Computed values

Crystal  Space group  System  Functional  Change in net spin moment caused by a single vacancy [Bohr magnetons]
Cu₂ZnSiTe₃S  Cm, monoclinic  neutral S vacancy defect (v(S))  r2SCAN+rVV10  0.00
hafnium gallium nitride Hf₄GaN₂  Cmcm, orthorhombic  neutral N vacancy defect (v(N))  r2SCAN  0.00
Cu₂CdSnTe₃S  Cm, monoclinic  neutral Cu vacancy defect (v(Cu))  r2SCAN  0.00
SrLaMnSbO₆  P2₁, monoclinic  neutral O vacancy defect (v(O))  r2SCAN+U  0.00
Gd3Pd2Tl3  P-62m  neutral Pd vacancy  r2SCAN  0.00
tantalum molybdenum oxide TaMoO₄  Cmmm, orthorhombic  neutral Mo vacancy defect (v(Mo))  r2SCAN+U  0.00
CdAlSbTe  R3m, rhombohedral  neutral Te vacancy defect (v(Te))  r2SCAN+rVV10  0.00
Ca2Fe2Ge2N  C2/m  neutral N vacancy  r2SCAN  0.00